{"formula": "wurtzite GaN", "sg": "P63mc", "case": "Mn on Ga's site next to a vacancy of Ga, charge 0, spin 5/2, about Cs symmetry, nucleus: Ga with 4 N at 1.95 Å, 3.19 Å from the atom with the most spin, mean of 2 alike", "xc": "r²SCAN on HSE06 geometries", "remark": "may be spin-contaminated", "⁶⁹Ga quadrupole coupling constant [MHz]": -2.17, "N↑ − N↓ in the atom's Voronoi cell [electrons]": 0.008}
{"formula": "IGZO (InGaZnO₄)", "sg": "P2/m", "case": "N_O–N_O complex, Ga and Zn ordered in rows, charge +1, spin 1/2, on the O site with 2 Ga and 2 Zn at a mean 1.99 Å and the O site with 2 Ga and 2 Zn at a mean 1.99 Å, about C2h symmetry, nucleus: Ga with 3 O at 1.80 to 1.87 Å and 1 N at 1.85 Å, 1.85 Å from the atom with the most spin, mean of 2 alike", "xc": "r²SCAN on HSE06 geometries", "⁶⁹Ga quadrupole coupling constant [MHz]": -21.8, "N↑ − N↓ in the atom's Voronoi cell [electrons]": 0.003}